At the r²SCAN+rVV10 level, the band of the symmetric La-O stretch of OH bonded to Hf and two La (one mode per cell) at the reacting site after the step O-H* + O-HfCl3* → (O)2HfCl2* + HCl (earlier: HfCl4 binds at O-H and loses Cl as HCl) on hydroxyl-covered (0001) facet of hexagonal-phase La$_{2}$O$_{3}$ (10.0 OH/nm²) (1.2 nm² surface cell) (remark: one of several forms of this termination; the product may have lower forms) shows a mean length of the bonds involved in the stretch of 2.489 Å and an interatomic force constant along the bond axis, from the Cartesian Hessian of 3.2 eV/Å².
At the transition-state theory on RPBE with r²SCAN+rVV10's prefactor level, a single Ti adatom on Nb(110) (remark: the same calculation in r2SCAN+rVV10 missed its lab check on barriers; functionals disagree on its spin; only a scale, as the barrier is under 3 kT) shows a hopping rate per path in the easiest direction at 400 °C of 1e+11 s⁻¹.
According to r²SCAN+rVV10, 1H-WSe$_{2}$ monolayer, free-standing, with two side-by-side Se vacancies in the upper Se plane and one In atom (deposited from above, final relaxed position) has a shortest indium–selenium distance of 3.22 Å.
According to HSE06 ΔSCF on r²SCAN+rVV10 geometries, a surface O atom (bonded to H and 2 Ga; level with the adsorbate-free surface's top heavy atom) beside reacted H2 (split into H (on Ga) and H (on O)) on clean (010) surface of β-Ga$_{2}$O$_{3}$ (adsorbate coverage of 0.73 per nm²) (remark: its lab check passed, but had no case like this; the surface is metastable, as it has a lower form; other products may be lower) has an O 1s BE (vs. E$_{vac}$ of the adsorbate-free surface, one-point calibration to experiment) of 538.32 eV and a ΔBE(O 1s) vs. the substrate peak of 2.02 eV.
At the RPBE//r²SCAN+rVV10 level, the ligand transfer O* + CF4 → O-CF3* + F*, which hands F to a top In atom (originally bonded to 5 O) on clean In$_{2}$O$_{3}$(111), bixbyite (D5_3) structure (1.78 nm² supercell) (remark: not checked against measurements; the ligand ends on another atom) shows a forward activation barrier starting from the adsorbed reactant of 2.59 eV, an E$_{TS}$ relative to the separated reactants of 2.80 eV, an energy barrier for the back reaction of 3.88 eV and an overall activation barrier (maximum energy increase from any state to a subsequent one) of 2.80 eV.
According to r²SCAN+rVV10, the reaction SiCl4 → SiCl3* + Cl* (dissociative adsorption) on bare TiN(100) surface (1.16 nm² supercell) has a ZPE correction to the activation barrier, relative to the adsorbed state of -0.08 eV, a ZPE correction to the transition state energy, referenced to the separated reactants of -0.06 eV, a ZPE shift of the initial-state adsorption energy (before reaction) of 0.02 eV and a change in the product's energy relative to the separated reactants on including ZPE of -0.03 eV.
According to RPBE ΔSCF on r²SCAN+rVV10 geometries, a surface Cu atom (bonded to 8 Cu, and to Al of the adsorbate; level with the adsorbate-free surface's top heavy atom; one of 3 alike) beside the adsorbed product of the step AlMe* → Al* + Me* (earlier: AlMe3 monomer dissociates at its bond to Me, then the fragment gives Me to the face) on pristine copper (111) substrate (adsorbate coverage of 1.14 per nm²) (remark: its lab check passed, but had no case like this; the product may have lower forms) has a Cu 2p3/2 core-level binding energy (CLBE, Fermi-level reference, aligned to one measured peak) of 932.71 eV and a ΔBE(Cu 2p3/2) vs. the substrate peak of -0.10 eV.
At the DFT-HSE06 level, Cu_i near the a-SiO$_{2}$/a-InGaZnO$_{4}$ interface (0.2 Å deep in the amorphous InGaZnO$_{4}$ measured from interface #2, number of O bonds 4 for charge +3 e and 2 for charge +1 e) (remark: one site in one model; one charge is only metastable; the glass itself may hold the carrier; not converged with the cell's size; includes rebonding) shows a vertical charge transition level above the VBM of amorphous InGaZnO$_{4}$ (charge +3 → +2) of 0.88 eV, an energy gained by relaxing the defect in charge state +2 from the geometry of charge state +3 of 1.17 eV and a configuration-coordinate difference ΔQ between the +3 and +2 charge states of 7.5 amu^½ Å.
According to PBEsol ΔSCF on r²SCAN+rVV10 geometries, a surface Y atom (bonded to 6 O, and to Cl of the adsorbate; 1.4 Å below the adsorbate-free surface's top heavy atom) beside the adsorbed product of the step O-H* + TiCl4 → O-TiCl3* + HCl on hydroxylated bixbyite Y$_{2}$O$_{3}$(111) surface with 3.1 bridging OH groups per nm² (adsorbate coverage of 0.52 per nm²) (remark: its lab check passed, but had no case like this; its calibration, in a metal, may not carry over; the product may have lower forms; less sure for a transition metal in a compound) has an Y 3d5/2 BE (vs. E$_{vac}$ of the adsorbate-free surface, one-point calibration to experiment) of 160.44 eV.
At the ωB97M-V//r²SCAN+rVV10 level, the reaction SiCl4(g) + H* → SiCl3* + HCl(g) (exchange with a surface group; the two bonds swap partners) at a surface Ge atom on hydrogen-terminated Ge(001)-2×1 surface (2.56 nm² supercell) (remark: not checked against measurements) shows an E$_{rxn}$ (separated products vs. separated reactants) of 0.21 eV.
According to DFT-PBEsol, the band of the antisymmetric C-H stretch of CH2 bonded to two C (one mode per cell) at the reacting site after the step Ru(chd)(CO)3 → Ru(chd)(CO)2* + CO (chd = 1,3-cyclohexadiene) on alpha-cristobalite SiO$_{2}$ (101) surface carrying 4.9 × 10¹⁴ single silanols/cm² (1.6 nm² surface cell) (remark: such values missed their lab check in r2SCAN+rVV10; the product may have lower forms) has a harmonic frequency of 3001 cm^-1.
According to HSE06 ΔSCF, an O atom (bonded to 4 Zr at 2.18 to 2.44 Å; 4.6 Å from the defect's centre; 5.4 Å into the amorphous ZrO2 from the other interface) at an O vacancy (charge +1; spin moment 1 μB; 5.6 Å into the amorphous ZrO2 from the interface) in a stack of bilayer of a-ZrO$_{2}$ on top of a-Al$_{2}$O$_{3}$ (remark: atoms' shifts narrowly missed their lab check; one small model of the interface; the mean of any spin-split line; includes a wider rearrangement of the stack) has an O 1s core-level shift (CLS) referenced to the same atom in the defect-free cell of 0.13 eV.